DFT results

We ran r2SCAN on orthorhombic BaPd5Si3 (space group Cmcm) and found that its second-order elastic constant C11 is 170 GPa, its second-order elastic constant C12 is 112 GPa, its second-order elastic constant C13 is 97.5 GPa, its second-order elastic constant C22 is 197 GPa, its second-order elastic constant C23 is 71.1 GPa and its second-order elastic constant C33 is 190 GPa. We ran r2SCAN+rVV10 on Rb3Y2ScS6 (space group C2/m) and found that its second-order elastic constant C11 is 96.6 GPa, its second-order elastic constant C12 is 27.0 GPa, its second-order elastic constant C13 is 28.3 GPa, its second-order elastic constant C22 is 96.7 GPa, its second-order elastic constant C23 is 28.3 GPa and its second-order elastic constant C33 is 92.5 GPa. We ran r2SCAN+rVV10 on monoclinic Ca6Bi3As (space group P21/c) and found that its second-order elastic constant C11 is 53.3 GPa, its second-order elastic constant C12 is 28.9 GPa, its second-order elastic constant C13 is 19.4 GPa, its second-order elastic constant C22 is 69.6 GPa, its second-order elastic constant C23 is 23.3 GPa and its second-order elastic constant C33 is 44.9 GPa. When LuTiO3 perovskite is calculated with r2SCAN+U, the second-order elastic constant C44 is 59.4 GPa, the second-order elastic constant C55 is 76.7 GPa and the second-order elastic constant C66 is 93.2 GPa. In experiments on Ta2Se8I (I422), the C44 is 1.4 GPa (single crystal, near the Peierls transition region, at 15 MHz, ultrasonic). We ran r2SCAN+rVV10 on Ta2Se8I (space group I422) and found that its second-order elastic constant C11 is 40.5 GPa, its second-order elastic constant C12 is 19.6 GPa, its second-order elastic constant C13 is 7.1 GPa, its second-order elastic constant C33 is 123 GPa, its second-order elastic constant C44 is 2.4 GPa and its second-order elastic constant C66 is 23.2 GPa. When orthorhombic Sc3Co2Ge7 (space group Cmmm) is calculated with r2SCAN, the second-order elastic constant C44 is 25.3 GPa, the second-order elastic constant C55 is 47.9 GPa and the second-order elastic constant C66 is 30.6 GPa. When monoclinic Sr3Au3In8 (space group C2/m) is calculated with r2SCAN, the second-order elastic constant C44 is 33.3 GPa, the second-order elastic constant C55 is 19.0 GPa, the second-order elastic constant C66 is 22.2 GPa, the second-order elastic constant C15 is -1.1 GPa, the second-order elastic constant C25 is -12.7 GPa and the second-order elastic constant C35 is 7.2 GPa. When C10H10BaO8S2 (space group C2/c) is calculated with r2SCAN+rVV10, the second-order elastic constant C11 is 84.0 GPa, the second-order elastic constant C12 is 30.2 GPa, the second-order elastic constant C13 is 32.7 GPa, the second-order elastic constant C22 is 43.9 GPa, the second-order elastic constant C23 is 21.7 GPa and the second-order elastic constant C33 is 22.9 GPa. When Y6Bi3Sb2Te (space group C2/m) is calculated with r2SCAN+rVV10, the second-order elastic constant C11 is 147 GPa, the second-order elastic constant C12 is 20.1 GPa, the second-order elastic constant C13 is 23.9 GPa, the second-order elastic constant C22 is 114 GPa, the second-order elastic constant C23 is 57.4 GPa and the second-order elastic constant C33 is 109 GPa. When M'-LuTaO4 (space group P2/c) is calculated with r2SCAN, the second-order elastic constant C46 is -9.3 GPa. We ran r2SCAN on monoclinic Au3AlBi2 (space group Pm) and found that its second-order elastic constant C11 is 91.9 GPa, its second-order elastic constant C12 is 69.1 GPa, its second-order elastic constant C13 is 67.3 GPa, its second-order elastic constant C22 is 96.4 GPa, its second-order elastic constant C23 is 71.0 GPa and its second-order elastic constant C33 is 108 GPa. We ran r2SCAN on tetragonal NbCo2B2 (space group I4/mmm) and found that its second-order elastic constant C11 is 498 GPa, its second-order elastic constant C12 is 219 GPa, its second-order elastic constant C13 is 184 GPa, its second-order elastic constant C33 is 532 GPa, its second-order elastic constant C44 is 211 GPa and its second-order elastic constant C66 is 250 GPa.